DFT results

ordered Sn₀.₂₅Si₀.₇₅O₂ (P3₂21) / DFT (r2SCAN) / energy separation to the next conduction band at the CBM 1.03 eV / smallest energy separation to the next band among states near the valence band maximum 0.00 eV / mh* along the lightest direction 4.66 m₀ / mh* along the heaviest direction 24.29 m₀ / energy separation between the VBM and the opposite-spin valence band edge 0.00 eV / energy separation to the next band at the valence band maximum 0.07 eV
SrTi₄O₉ (Pmmn) / DFT (r2SCAN) / energy separation to the next conduction band at the CBM 0.02 eV / smallest energy separation to the next band among states near the valence band maximum 0.00 eV / mh* along the lightest direction 5.03 m₀ / mh* along the heaviest direction 32.86 m₀ / energy separation between the VBM and the opposite-spin valence band edge 0.00 eV / energy separation to the next band at the valence band maximum 0.00 eV
Bi₂Ge₂S₅ (P3̄m1) / r2SCAN+rVV10 / energy separation to the next conduction band at the CBM 0.87 eV / smallest energy separation to the next band among states near the valence band maximum 0.51 eV / mh* along the lightest direction 0.35 m₀ / mh* along the heaviest direction 0.60 m₀ / energy separation between the VBM and the opposite-spin valence band edge 0.00 eV / energy separation to the next band at the valence band maximum 1.52 eV
Bi₂Ge₂Se₅ (P3̄m1) / r2SCAN+rVV10 / energy separation to the next conduction band at the CBM 0.73 eV / smallest energy separation to the next band among states near the valence band maximum 0.37 eV / mh* along the lightest direction 0.30 m₀ / mh* along the heaviest direction 0.33 m₀ / energy separation between the VBM and the opposite-spin valence band edge 0.00 eV / energy separation to the next band at the valence band maximum 0.63 eV